According to r2SCAN + SOC, Mg3HgO4 (Cmmm) (remark: The undoped crystal's own electrons and holes change the coefficient by 10 μV/K or more up to 10¹⁸ per cm³ at 900 K, and the second set's often at heavier doping and lower temperature too. Those values hang on the gap, and on giving electrons and holes the same relaxation time. r2SCAN usually makes a gap too narrow. HSE06 gives these bands a gap of 2.09 eV) has a undoped conductivity over relaxation time (900 K) of 0.0058 ×10¹⁸ per Ω m s.
According to DFT-r2SCAN, orthorhombic Zn₇P₁₀ (Fdd2, #43) (calculated at 300 K) has a cubic forces at classical thermal displacements percent of harmonic of 18, a four phonon percent of heat carrying phonons scattering of 21 and a tunnelling percent of conductivity of 27.